DFT results

When Hf3Ti3CoSb2 (space group P-62m) is calculated with HSE12s, the theoretical electronic band gap is 0.00 eV. When the (100) surface of V3Co7 (space group C2/m) (12.4 Å film) is calculated with EV93 (remark: doubtful), the magnetic moment per atom is 0.28 μ_B/atom.